Calculated properties

crystal & symmetry & theory & energy of the lowest d-d exciton by the Bethe-Salpeter equation [eV] \\
\hline
MgNi4O8 & R-3m & the spin-polarised Bethe-Salpeter equation (on G0W0's levels from HSE06) & 1.35 \\